Li₂Cd₅O₅ (space group Amm2, orthorhombic) was studied in r2SCAN, where its atomic volume equals 15.0 Å³ per atom. Within r2SCAN+rVV10, SmThN2 (space group R-3m) is found to have an atomic volume of 16.7 Å³ per atom. Within r2SCAN+U, CaCo₂O₄ (space group Pnma, orthorhombic) is found to have an atomic volume of 9.3 Å³ per atom. Within r2SCAN+rVV10, PtTe₅ (space group P2/m, monoclinic) is found to have an atomic volume of 29.1 Å³ per atom. Within r2SCAN+rVV10, Sc₃Ga₄ (space group Immm, orthorhombic) is found to have an atomic volume of 18.4 Å³ per atom. Within r2SCAN+rVV10, Tl₂Ag₂GeTe₄ (space group Fmm2, orthorhombic) is found to have an atomic volume of 29.6 Å³ per atom. Within r2SCAN, AgCuZnGeTe₄ (space group I-4, tetragonal) is found to have an atomic volume of 28.9 Å³ per atom. Within r2SCAN, Ag₂InGaO₄ (space group C2/m, monoclinic) is found to have an atomic volume of 13.3 Å³ per atom.